Simulation summary

1. Sn$_{2}$CaTe$_{4}$ (space group Cmcm): r2SCAN+rVV10 occupied Te 5p band center relative to the Fermi level -2.71 eV
2. AgGeSe4Sn2 (space group P2/m, No. 10): DFT (r2SCAN) occupied Ge 4s band center relative to the Fermi level -7.29 eV, Ge 4p electron count per atom (filled states) 1.9, Se 4p electron count per atom (filled states) 4.5, occupied Se 4p band center relative to the Fermi level -3.34 eV
3. EuRu2As2 (space group I4/mmm): DFT (r2SCAN) occupied As 4s band center relative to the Fermi level -12.21 eV, As 4p electron count per atom (filled states) 3.3, occupied As 4p band center relative to the Fermi level -4.62 eV
4. Nb$_{2}$Ti$_{4}$C$_{3}$P$_{3}$ (space group C2/c): DFT (r2SCAN) occupied P 3p band center relative to the Fermi level -3.49 eV